compound, space group, theory, E_surf [J/m²]
In5Bi2Te(20-1) slab, Cm, r2SCAN+rVV10, 0.47